Within PET-MAD-S 1.6 (machine-learned potential), tetragonal perovskite TaSrNO2 (-1.2% biaxial strain in the (001) plane) is found to have a total energy per atom referenced to zero strain of 4.148 meV atom⁻¹ and a mean in-plane stress σ∥ (positive = tensile) of -4.364 GPa. Within DFT-PBE, Al2NP [P3m1] (+0.75% biaxial strain in the (0001) plane) is found to have a total energy per atom referenced to zero strain of 1.091 meV atom⁻¹ and a mean in-plane stress σ∥ (positive = tensile) of 1.665 GPa.